Computed values

orthorhombic Zn2TaN3 [Cmc21] by HSE06 hybrid DFT → κ_L along a at 300 K (HSE06, BTE) 20.47 W m-1 K-1, BTE-calculated LTC along the b axis at 300 K using HSE06 21.11 W m-1 K-1, lattice thermal conductivity along the c axis at 300 K (BTE, HSE06) 24.01 W m-1 K-1, phonon mean free path at which the normalized cumulative κ_L reaches 0.5 (BTE with HSE06, T = 300 K) 116.7 nm, mean phonon thermal conductivity κ_ph at 300 K for isotopically pure material (Boltzmann transport, HSE06) 22.76 W m-1 K-1, τ_4ph⁻¹/τ_tot⁻¹ for heat-carrying phonons at T = 300 K (HSE06, Boltzmann equation) 6.5 %
monoclinic Bi10Mo3O24 [C2] by HSE06 hybrid DFT → total magnetic moment per atom 0.00 μ_B/atom
tetragonal TcAlGe [P4/nmm], temperature: 300 by Boltzmann equation in PET-MAD, on a structure that the potential relaxed and DFT didn't → mean lattice thermal conductivity κ_L at 300 K (BTE, machine learning potential) 15.41 W m-1 K-1, maximum directional lattice thermal conductivity κ_lat at T = 300 K (BTE with MLIP force constants) 17.37 W m-1 K-1, lattice thermal conductivity along the least conductive direction at 300 K (BTE, machine-learned potential) 11.49 W m-1 K-1, ratio of κ_L along the most conductive direction to that along the least conductive at 300 K (Boltzmann transport, ML interatomic potential) 1.51, mean lattice contribution to the thermal conductivity at 300 K with all elements monoisotopic (Boltzmann equation, machine-learnt potential) 16.11 W m-1 K-1, mean frequency-normalised phonon linewidth at 300 K from MLIP-based Boltzmann transport 0.72 %
monoclinic Dy2GeSe [C2/c], (24-1)-oriented surface by r2SCAN meta-GGA → surface energy σ 0.76 J/m^2